Compound & Symmetry & System & Method & Remark & EA [eV] \\
\hline
PdRb$_{2}$SSe(100) & #36 & 3.7 Å film & HSE06 & - & 1.79 \\
BaZnTiSe4 & P4/nbm & (100) surface, 12.2 Å film & r2SCAN & - & 4.11 \\
NbLi$_{2}$O$_{3}$(010) & #12 & 4.4 Å film & r2SCAN+D3(BJ)-ATM & - & 2.25 \\
Sr2SbBr & I41/amd & (101) surface, 11.6 Å film & HSE06 & - & 1.55 \\
AuCa$_{2}$O$_{2}$Br(11-20) & #166 & 9.4 Å film & HISS+SOC & - & 1.68 \\
In$_{5}$NP$_{3}$As(11-20) & #160 & 6.1 Å film & WC & - & 4.27 \\
MgLiKO$_{2}$(100) & #12 & 9.3 Å film & r2SCAN & - & 1.28 \\
NaGeP & P63mc & (11-20) surface, 9.0 Å film & r2SCAN & - & 3.37 \\
ZnCd$_{5}$Se$_{6}$(10-10) & #157 & 19.1 Å film & PBEsol & - & 4.59 \\
YH$_{2}$Cl(11-20) & #191 & 15.2 Å film & HSE06 & - & 3.19 \\
K4ThO4 & C2/m & (010) surface, 7.5 Å film & PBEsol & - & 1.35 \\
Bi$_{2}$Sb$_{3}$GaTe$_{9}$ & #8 & two-dimensional crystal, 1 layer & HSE06+D3(BJ) & doubtful: this k-mesh is coarse for a metal & 4.58 \\